Computed values

| Formula | Space group | Functional | Result |
|---|---|---|---|
| Ca2BeSi3N6 | P1, no. 1 | r2SCAN | net magnetic moment 0.00 μB per atom |
| NbO2F | Cc, no. 9 | r2SCAN | volume 14.8 Å³ per atom |